First-principles data

DFT (PBE) gives LiAg5Ge2 in Pm (on the lattice of LiAg5Sn2) a density of states within about 0.2 eV of the Fermi energy of 0.283 states/eV per atom.
DFT (PBEsol) gives perovskite-type Rh3GdB (-3.6% uniaxial strain along [001]) a density of states within about 0.2 eV of the Fermi energy of 0.678 states/eV per atom, a spin polarisation near the Fermi level of 0.28 %, a maximum site-projected spin moment of 6.804 μB, an energy relative to the unstrained structure of 19.99 meV per atom and a stress along the uniaxial loading direction (positive for tension) of -12.56 GPa.
vdW-DF2 gives Rh2Se3 in R-3c (at 1.5 GPa) (remark: doubtful) a density of states within about 0.2 eV of the Fermi energy of 0.156 states/eV per atom.
DFT (PBE) gives GaInAsSb in R3m (-1% biaxial strain in the (0001) plane) a density of states within about 0.2 eV of the Fermi energy of 0.124 states/eV per atom, an energy relative to the unstrained structure of 1.737 meV per atom and an average of the two in-plane principal stresses (tension taken as positive) of -0.899 GPa.
DFT-LDA predicts that ScV2N2Br in P-6m2 has a density of states within about 0.2 eV of the Fermi energy of 0.697 states/eV per atom.
DFT (PBEsol) gives L10 GaMn (+1.5% biaxial strain in the (001) plane) a density of states within about 0.2 eV of the Fermi energy of 0.468 states/eV per atom, an avg. Fermi velocity v_F of 5.113 10⁵ m/s, a spin polarisation near the Fermi level of -30.62 %, a maximum site-projected spin moment of 2.364 μB and an average of the two in-plane principal stresses (tension taken as positive) of 2.913 GPa.
DFT (PBEsol) gives SiAl2 in I4/mmm a density of states within about 0.2 eV of the Fermi energy of 0.406 states/eV per atom.
SCAN gives TaP (tantalum monophosphide) in P-6m2 (on the lattice of MoP) a density of states within about 0.2 eV of the Fermi energy of 0.143 states/eV per atom.